Calculated properties

formula & theory & remark & adatom–surface-atom exchange energy [eV] \\
\hline
isolated Co adatom on Cu(100) with 25% Sb in the top layer & r2SCAN+rVV10 & the adatom is metastable, as it's lower once it enters or rearranges the surface; the added element's arrangement is assumed & -1.211 \\